DFT results

compound & measured & method & orientationally averaged effective hole mass (harmonic average) [m_0] \\
\hline
cinnabar-type mercuric telluride & HgTe (F-43m): hole mass = 0.5 m_e & TASK & 0.669 \\